Calculated properties

Calculations on CdI2-type hafnium diselenide (-0.75% biaxial strain in the (0001) plane) with LDA (remark: without LO-TO splitting) yield a top optical phonon of 224 cm-1.
Calculations on tetragonal TiSiS4 in P-4m2 with SevenNet-l3i5+D3(BJ) (machine-learned potential) (remark: without LO-TO splitting) yield a top optical phonon of 565 cm-1.
Calculations on rhombohedral Ge7C5 in R3 with GFN1-xTB (tight binding) (remark: without LO-TO splitting) yield a top optical phonon of 852 cm-1.
With MACE-MPA-0 (machine-learned potential), we obtain for tetragonal GaIn2P3 in I-4m2 (remark: without LO-TO splitting) a top optical phonon of 341 cm-1.